Ca3Sn5 intermetallic (space group P-62m) was studied in r²SCAN, where its computed Eg equals 0.0 eV.
CoH3TeO6 (space group P6_3) (compare: mixture) was studied in RPBE, where its volume calculated with the RPBE functional equals 10.25 Å³/atom and its energy of formation E_f at the RPBE level equals -0.780 eV per atom.
Within r²SCAN, YPb intermetallic (space group P4/mmm) (remark: the magnetic order is undecided) is found to have a maximum local moment m_max of 0.36 Bohr magnetons, a magnetization of 0.00 T, an abs((N_↑ − N_↓)/(N_↑ + N_↓)) at EF of 0.0 % and an energy change from FM to the most stable non-FM ordering of -3 meV per magnetic atom.
the strontium copper oxide Sr2Cu2O5 (space group P2/m) was studied in PBEsol, where its cell volume per atom equals 12 Å³/atom.